DFT results

1. ordered Ba1.5Sr0.5NF [Cm], (010) surface: DD-RSH-CAM, as a correction to r2SCAN electron affinity χ calculated with DD-RSH-CAM -0.19 eV, DD-RSH-CAM ionization energy (IE) of the lowest-energy facet 2.77 eV
2. SiSeS [P2_1/c], (100) surface: DD-RSH-CAM, as a correction to r2SCAN+rVV10 electron affinity χ calculated with DD-RSH-CAM 2.91 eV, DD-RSH-CAM ionization energy (IE) of the lowest-energy facet 7.12 eV
3. wurtzite-derived beryllium silicon nitride, (010) surface: DD-RSH-CAM, as a correction to r2SCAN electron affinity χ calculated with DD-RSH-CAM 0.62 eV, DD-RSH-CAM ionization energy (IE) of the lowest-energy facet 8.11 eV
4. CuPt-ordered Ga0.5Al0.5As, (01-18) surface: DD-RSH-CAM, as a correction to r2SCAN+rVV10 electron affinity χ calculated with DD-RSH-CAM 3.58 eV, DD-RSH-CAM ionization energy (IE) of the lowest-energy facet 5.56 eV
5. Mg2CdSe3 [Cc], (010) surface: DD-RSH-CAM, as a correction to r2SCAN electron affinity χ calculated with DD-RSH-CAM 3.65 eV, DD-RSH-CAM ionization energy (IE) of the lowest-energy facet 7.26 eV
6. ZnGa2GeN4 [I-42m], (110) surface: DD-RSH-CAM, as a correction to r2SCAN+rVV10 electron affinity χ calculated with DD-RSH-CAM 3.45 eV, DD-RSH-CAM ionization energy (IE) of the lowest-energy facet 6.94 eV
7. Sn6SiO8 [P63mc], (10-10) surface: DD-RSH-CAM, as a correction to r2SCAN (remark: the crystal distorts in a learned potential) electron affinity χ calculated with DD-RSH-CAM 2.93 eV, DD-RSH-CAM ionization energy (IE) of the lowest-energy facet 5.96 eV
8. barium thiocyanate [C2/c], (100) surface: DD-RSH-CAM, as a correction to r2SCAN electron affinity χ calculated with DD-RSH-CAM 1.47 eV, DD-RSH-CAM ionization energy (IE) of the lowest-energy facet 8.25 eV
9. Zn2GaO2N [Cmc21], (100) surface: DD-RSH-CAM, as a correction to r2SCAN electron affinity χ calculated with DD-RSH-CAM 3.48 eV, DD-RSH-CAM ionization energy (IE) of the lowest-energy facet 6.96 eV
10. orthorhombic zinc silicon nitride [Pna2_1], (100) surface: DD-RSH-CAM, as a correction to r2SCAN+rVV10 electron affinity χ calculated with DD-RSH-CAM 1.78 eV, DD-RSH-CAM ionization energy (IE) of the lowest-energy facet 7.39 eV
11. Mg4TeSe3 [R3m], (10-116) surface: DD-RSH-CAM, as a correction to r2SCAN electron affinity χ calculated with DD-RSH-CAM 3.05 eV, DD-RSH-CAM ionization energy (IE) of the lowest-energy facet 6.27 eV
12. Sr2SiS4 [P2_1/m], (10-1) surface: DD-RSH-CAM, as a correction to r2SCAN (remark: about 0.7 eV more on a face of like energy) electron affinity χ calculated with DD-RSH-CAM 0.73 eV, DD-RSH-CAM ionization energy (IE) of the lowest-energy facet 5.52 eV